Simulation summary

HSE06 on r²SCAN geometries gives an O atom (bonded to 1 Ga and 3 Zn; 2.50 Å from the defect) at interstitial H (charge +1; as a hydroxyl; nearest metals Ga at 2.5 Å, Ga at 2.6 Å, Ga at 2.7 Å, In at 2.8 Å and Zn at 2.8 Å) in amorphous InGaZnO4 (cooled at 270 K/ps) (remark: such values missed their lab check; a learned potential made the glass) a ¹⁷O quadrupole coupling C_Q (eQV_zz/h) of 5.21 MHz.